Simulation summary

Li8Mn3Ge4O15 [Cm] / r²SCAN+U / volume 11.2 Å³ per atom